Calculated properties

[DFT-r2SCAN] trigonal Bi1 I1 Te4 (#156): ε(0) = 71
[r2SCAN, for the best-conducting or the mean polarisation] SrAl5Si (P4/mmm): lowest plasmon energy (best-conducting or mean polarization) = 13.27 eV
[r2SCAN+rVV10] tetragonal Al1 Sb2 Ta5 (#140): magnetization M = 0.0 Bohr magnetons per atom
[DFT-PBEsol] rhombohedral Al5 Nb1 (#155): cell volume per atom = 16 Å³/atom
[r2SCAN+rVV10] Ba4GaSb3O12 (R-3m): calculated density = 6.95 g/cm3, E_hull (compound itself excluded from the hull) = 21 meV atom⁻¹, cohesive energy per atom = 5.09 eV/atom, density of states at the Fermi level = 0.02 per eV per atom
[DFT-r2SCAN] monoclinic As2 Ga12 Te13 Zn1 (#8): r2SCAN-calculated ε_inf = 9.75
[DFT-HSE06] rhombohedral Ho1 Li1 Se2 (#166) (remark: 4f levels left out): theoretical band-gap energy = 2.3 eV
[DFT-r2SCAN] cubic Be4 Ru1 Si1 (#216): calculated density = 5.11 g/cm3, E_hull (compound itself excluded from the hull) = -64 meV atom⁻¹, cohesive energy per atom = 4.74 eV/atom, density of states at the Fermi level = 0.00 per eV per atom
[DFT-r2SCAN] orthorhombic Be2 Hg1 Te3 (#43): calculated density = 6.34 g/cm3, E_hull (compound itself excluded from the hull) = 34 meV atom⁻¹, cohesive energy per atom = 2.82 eV/atom
[DFT-HSE06] monoclinic ordered OsGe0.5Si0.5 (#4): theoretical direct gap E_g^dir = 1.07 eV
[DFT-HSE06] tetragonal P2 Si7 Zn1 (#115): minimum vertical separation between the two lowest conduction bands near the CBM (HSE06, up to 5 eV) = 0.05 eV
[DFT-r2SCAN] tetragonal Fe7 Ti6 (#139): theoretical band-gap energy = 0.0 eV